{"compound": "rhombohedral TiF₃", "method": "revPBE+D3", "μ_spin(Ti) [μB]": 0.73}